DFT results

La3OsO7 (space group Cmcm) | r2SCAN | mh* along b: 12 m₀ | a-axis hole effective mass: 12 m₀ | hole effective mass along the c axis: 30 m₀
Ag2PdF5 (space group C2/c) | r2SCAN | hole effective mass along the c axis: 0.51 m₀ | mh* along b: 16 m₀
stannane (SnH4) (space group C2/c, #15) | r2SCAN+rVV10 | hole mass along an axis tilted 6° from [10−1]: 0.65 m₀ | hole mass along an axis tilted 6° from [101]: 3.6 m₀ | mh* along b: 5.5 m₀
lithium calcium lanthanum selenide LiCa2LaSe4 (space group P2/m, #10) | r2SCAN+rVV10 | effective hole mass along a direction tilted 9° from the normal to the b–c plane: 0.57 m₀ | hole band mass in a direction inclined at 9° to [001]: 1.4 m₀ | mh* along b: 2.3 m₀
Al2(AsO4)(OH)3 (space group C2/m, #12) | r2SCAN | mh* along b: 1.8 m₀ | hole mass 15° off the a-axis: 3.8 m₀ | effective mass of holes at 15° to the ab-plane normal: 21 m₀
SrSnF6 (space group P312) | r2SCAN | hole effective mass along the c axis: 42 m₀
magnesium manganese selenide Mg4MnSe5 (space group C2/m, #12) | r2SCAN | mh* along b: 0.40 m₀ | a-axis hole effective mass: 1.7 m₀ | mh* (⊥ ab plane): 4.2 m₀
iron phosphide FeP3 (space group P-1, #2) | r2SCAN | hole mass 16° off the a-axis: 1.3 m₀ | hole mass along an axis tilted 22° from [110]: 4.1 m₀ | effective mass of holes at 8° to the ab-plane normal: 14 m₀
lithium neptunium selenide Li3NpSe4 (space group P2/c, #13) | r2SCAN | mh* along b: 1.4 m₀ | hole band mass in a direction inclined at 3° to [001]: 1.8 m₀ | effective hole mass along a direction tilted 3° from the normal to the b–c plane: 14 m₀
As2SeS2 (space group P21/c, #14) | r2SCAN+rVV10 | hole band mass in a direction inclined at 5° to [001]: 0.48 m₀ | mh* along b: 1.1 m₀ | effective hole mass along a direction tilted 5° from the normal to the b–c plane: 1.4 m₀
CdGe2O5 (space group P-1, #2) | r2SCAN | hole mass along an axis tilted 18° from [11−1]: 2.9 m₀ | hole mass along an axis tilted 9° from [1−10]: 8.2 m₀ | effective mass of holes at 20° to the ab-plane normal: 9.9 m₀
sodium nickel palladium oxide Na3NiPd3O8 (space group C2/m, #12) | r2SCAN+U | mh* along b: 1.4 m₀ | hole effective mass along the c axis: 4.1 m₀